First-principles data

compound  symmetry  experiment  functional  formation energy [eV/atom]
Fe2PdCl6  C2/c  -  r²SCAN+U+rVV10  -0.9
V2Ni9Al  P4/mmm, #123  -  DFT-r2SCAN  -0.3
Hf2IrPt5  Pbam  -  DFT-r2SCAN  -1.1
C5H4NI  Fdd2, #43  -  r²SCAN+rVV10  0.1
KMgVBr6  C2/c, #15  -  r²SCAN+U+rVV10  -1.5
Fe14CoIr  Cmmm, #65  -  DFT-r2SCAN  -0.1
Mg2Ga  Cmcm, #63  Mg2Ga (P-62c): formation enthalpy = -27.2 kJ/mol (derived from measured fusion and liquid mixing enthalpies, fusion and mixing calorimetry)  DFT-r2SCAN  -0.1
LaPt3S4  Pm-3n, #223  -  DFT-r2SCAN  -1.1
C9H13Ga  P-1, #2  -  r²SCAN+rVV10  -0.1
KNp6O18  P1  -  r²SCAN+U  -2.9
CdIn2NpCl8  P2/m, #10  -  r²SCAN+U  -1.5
Sc8Ge3SeS4  R-3m, #166  -  DFT-r2SCAN  -1.7
LaBO3  Cmcm  -  DFT-r2SCAN  -3.3
BaCuSb2Te4  Cmcm, #63  -  r²SCAN+rVV10  -0.5
Rb3NaAg2Bi2  Pm, #6  -  r²SCAN+rVV10  -0.3
RbCaI3  Cmcm, #63  -  r²SCAN+rVV10  -1.8
Ba2Ga3Al  Cm, #8  -  DFT-r2SCAN  -0.5
Rb2CuVBr6  P-3m1, #164  -  r²SCAN+U+rVV10  -1.3
Rb2ZnBiH  P21/m, #11  -  r²SCAN+rVV10  -0.4
Ta2CuZn3  P63/mmc  -  DFT-r2SCAN  -0.1
Cs2CuSe2  C2/m, #12  -  r²SCAN+rVV10  -0.9
LiLa2Rh4As3  P-4m2, #115  -  DFT-r2SCAN  -1.0
ZrFe2SiC  Cmcm, #63  -  DFT-r2SCAN  -0.4
Y3Pt2Ga7  Cmmm, #65  -  DFT-r2SCAN  -0.8
ZrCoPt2  I4/mmm  -  DFT-r2SCAN  -0.8
Sr2Pd4GeSi3  P-4m2, #115  -  DFT-r2SCAN  -0.7
C24H34O14  P-1, #2  -  r²SCAN+rVV10  -0.5
Sc5Te6  P-3m1, #164  -  r²SCAN+rVV10  -1.4
half-Heusler MgPdSb  -  -  DFT-r2SCAN  -0.7
LaNiIn4  Cmcm  -  DFT-r2SCAN  -0.5
NbPd2Au  Pmmn, #59  -  DFT-r2SCAN  -0.4
Sr2RhZnN  P4/mmm, #123  -  DFT-r2SCAN  -0.5